Computed values

At the DFT-PBE level, CuPt₃ (Pmmm, #47) shows a density of states within about 0.2 eV of the Fermi level of 1.389 states/eV per atom.